Q: What does PBE give for cubic bismuth antimonide (F-43m)?
A: The cell volume per atom is 46 Å³ per atom.